Computed values

(010)-oriented NdCrB4 surface [Cmmm] by r2SCAN => surface energy 2.40 J m-2
(12-30)-oriented LiBa6ScTe4S6 surface [P-3] by r²SCAN+rVV10 => surface energy 0.47 J m-2
(211)-oriented Cs2SnI6 surface [Fm-3m] by r2SCAN => surface energy 0.11 J m-2
(0001)-oriented ReB3 surface [P-6m2] by r2SCAN => surface energy 3.18 J m-2
(0001)-oriented LiIrMo3O8 surface [P63mc] by r²SCAN+U (remark: may be polar) => surface energy 1.60 J m-2
(113)-oriented NO2F surface [Aea2] by r²SCAN+rVV10 => surface energy 0.05 J m-2
(01-12)-oriented Na2Sn2Br3Cl3 surface [R3] by r²SCAN+rVV10 => surface energy 0.16 J m-2
(20-1)-oriented Sc2GeO5 surface [C2/c] by r2SCAN => surface energy 1.12 J m-2